Simulation summary

α-cristobalite SiO2(101) with 4.9 F per nm², etch step (*O)3SiF + CHF3(g) → (*O)2SiF2 + *OCHF2 (CHF3 breaking the Si-O back bond), 1.63 nm² cell; r2SCAN+rVV10; newly formed Si–F bond distance in the product state: 1.57 Å; newly formed O–C bond distance in the product state: 1.37 Å